{"compound": "cubic MgO (100) slab model (rock salt, Fm-3m, 8 cation layers, no substrate)", "system": "2×2 slab, coverage of 2 NH3 per 35 Å² on each face", "method": "LDA on r2SCAN+rVV10 geometries", "remark": "not checked against measurements; sensitive to the arrangement of H", "vacuum-level difference ΔE_vac between the two sides (absolute value) [eV]": 0.00}
{"compound": "interstitial H in amorphous In-Ga oxide (In:Ga = 3:1)", "system": "charge -1, as a hydroxyl whose O is bonded to In at 2.18 Å, In at 2.23 Å, In at 2.30 Å, with the next O 1.68 Å from H", "method": "r²SCAN", "remark": "a learned potential made the glass; this method's wavenumbers just missed their lab check", "harmonic O–H stretch wavenumber [cm^-1]": 3110, "O–H bond length [Å]": 0.994, "H Bader charge [e]": 0.61}